* SrC2 (space group C2/m), at the lattice parameters of CaC2: HSE computed electronic band gap 3.07 eV
* Al3BAs2P2 (space group Fmm2): PET-OMat-S (machine-learned potential) aggregate compressional wave velocity V_P 7.056 km s⁻¹, transverse wave speed c_T in a polycrystalline solid 4.127 km s⁻¹, Debye characteristic temperature from elastic data 506.2 K
* 3R-MoS2, +2% uniaxial deformation along [1-100]: GFN1-xTB (tight binding) (remark: doubtful: it relaxed to a cell whose proportions differ from the given one's by over 8%) strain energy 2.875 meV/atom, tension-positive uniaxial stress 2.555 GPa
* Cs4Au2SbP (space group Amm2): HSE enthalpy of formation -0.52 eV/atom